crystal	space group	system	method	distance from Sn to its farthest first-shell neighbor [Å]	lattice strain perpendicular to the (001) planes [%]
monoclinic PtSn2S6	C2/m, No. 12	-1.5% biaxial strain parallel to (001)	HSE06+D3	2.552	1.242